According to PET-MAD-S 1.6 (machine-learned potential), tetragonal HfZrGe2O8 (No. 119) (-0.8% equibiaxial strain in (100)) has an elastic strain energy of 2.347 meV atom⁻¹ and an avg. in-plane stress (+ = tension) of -4.095 GPa.
According to PET-MAD-S 1.6 (machine-learned potential), orthorhombic zinc monoarsenide (uniaxial [010] strain of -0.8%) has an elastic strain energy of 0.479 meV atom⁻¹ and a tension-positive uniaxial stress of -0.952 GPa.
According to WC, wurtzite boron phosphide (+1.5% equibiaxial strain in (11-20)) has an elastic strain energy of 7.197 meV atom⁻¹ and an avg. in-plane stress (+ = tension) of 6.289 GPa.
At the r²SCAN level, orthorhombic barium zincate (No. 63) (+1% equibiaxial strain in (010)) shows an elastic strain energy of 1.445 meV atom⁻¹ and an avg. in-plane stress (+ = tension) of 1.701 GPa.
According to r²SCAN, orthorhombic Ba6Sr2MgCa3 (No. 44) (uniaxial [100] strain of +0.75%) has an elastic strain energy of 0.143 meV atom⁻¹ and a tension-positive uniaxial stress of 0.118 GPa.
At the optB88-vdW level, rhombohedral Cd3HgS2Se2 (No. 160) (+1% equibiaxial strain in (10-10)) shows an elastic strain energy of 1.185 meV atom⁻¹ and an avg. in-plane stress (+ = tension) of 0.633 GPa.
At the rVV10 level, orthorhombic InGaTe3 (No. 36) (uniaxial [100] strain of +3%) shows an elastic strain energy of 3.687 meV atom⁻¹ and a tension-positive uniaxial stress of 1.166 GPa.
At the GGA-PBEsol level, tetragonal perovskite potassium niobate (uniaxial [001] strain of -4.5%) shows an elastic strain energy of 16.24 meV atom⁻¹.
At the rigid-ion Morse (force field) level, orthorhombic TiGeO4 (No. 65) (uniaxial [001] strain of +0.75%) shows an elastic strain energy of 0.703 meV atom⁻¹ and a tension-positive uniaxial stress of 3.009 GPa.
At the r2SCAN+rVV10 level, monoclinic Cd2HfO4 (No. 12) (+2.25% equibiaxial strain in (001)) shows an elastic strain energy of 6.058 meV atom⁻¹ and an avg. in-plane stress (+ = tension) of 3.148 GPa.
At the PBE0 level, B2 potassium hydride (+2.4% equibiaxial strain in (001)) shows an elastic strain energy of 3.525 meV atom⁻¹ and an avg. in-plane stress (+ = tension) of 1.144 GPa.
At the GGA-PBEsol level, monoclinic LiCuGa2Se2S2 (No. 5) (+1.2% equibiaxial strain in (010)) shows an elastic strain energy of 1.255 meV atom⁻¹ and an avg. in-plane stress (+ = tension) of 0.811 GPa.
According to optB86b-vdW, Hf2SnS2Se4 (P3m1) (-3% biaxial strain in the (0001) plane) has an elastic strain energy of 21.35 meV atom⁻¹ and an avg. in-plane stress (+ = tension) of -4.843 GPa.
According to r²SCAN, zinc-blende indium nitride (-3% equibiaxial strain in (110)) has an elastic strain energy of 21.91 meV atom⁻¹ and an avg. in-plane stress (+ = tension) of -7.477 GPa.
At the PBEsol+D3(BJ) level, rhombohedral double perovskite Ba2BiSbO6 (-1% equibiaxial strain in (0001)) shows an elastic strain energy of 2.197 meV atom⁻¹ and an avg. in-plane stress (+ = tension) of -2.291 GPa.
At the SevenNet-l3i5 (machine-learned potential) level, monoclinic NaY2AgSe4 (No. 10) (uniaxial [010] strain of -3%) shows an elastic strain energy of 5.098 meV atom⁻¹ and a tension-positive uniaxial stress of -2.170 GPa.